Calculated properties

At the HSE06 on r²SCAN geometries level, an O atom (bonded to 1 In, 2 Ga and 1 Zn at 1.87 to 2.59 Å) in amorphous InGaZnO4 of low density (5.53 g/cm³) (defect-free, quenched sample 8) (remark: such values missed their lab check; a learned potential made the glass) shows a ¹⁷O quadrupole coupling constant (C_Q) of 4.20 MHz.